DFT results

Task: estimate the hybrid DFT (HSE06) result for SrCaSb2O2Se3 (Cm) (remark: doubtful: it includes the strain energy of another functional's geometry).
Answer: mixing energy relative to Ca2Sb2O2Se3 and Sr2Sb2O2Se3 in the C2/m structure 1.744 meV atom⁻¹